Simulation summary

Calculations on a free-standing (100) film of 5 cation layers cut from polar orthorhombic (Pca21) Hf0.5Zr0.5O2 (polar axis c, Hf and Zr in alternate planes, bare) with HSE06 on r2SCAN+rVV10 geometries (remark: not checked against measurements; the k-mesh can miss a band edge) yield an ionisation energy (polarization's positive face) of 8.19 eV, an ionisation energy (polarization's negative face) of 8.31 eV, an electron affinity (polarization's positive face) of 3.10 eV, an electron affinity (polarization's negative face) of 3.22 eV and a calculated band gap (counting any surface states) of 5.09 eV. Calculations on a substrate-free ZrO₂ film 5 cation layers thick, cut parallel to the (010) plane of the monoclinic P21/c crystal (bare surfaces) with one-shot HSE06 on r2SCAN+rVV10 orbitals and geometries (remark: not checked against measurements; it may have no barrier to the lower form; only metastable; the k-mesh can miss a band edge) yield an ionisation energy (face with the higher vacuum level) of 8.54 eV, an ionisation energy (face with the lower vacuum level) of 8.39 eV, an electron affinity (face with the higher vacuum level) of 3.71 eV, an electron affinity (face with the lower vacuum level) of 3.57 eV and a calculated band gap (counting any surface states) of 4.83 eV. With r2SCAN+rVV10, we obtain for a slab model of the antipolar orthorhombic Pbca HfO₂ (011) surface (free-standing, 7 cation layers) (orientation given in the axes of a 10.0 × 5.2 × 5.0 Å cell, both faces clean) (remark: not checked against measurements; the k-mesh can miss a band edge) an ionisation energy (mean of both faces) of 6.74 eV, an electron affinity (mean of both faces) of 2.15 eV and a calculated band gap (counting any surface states) of 4.59 eV.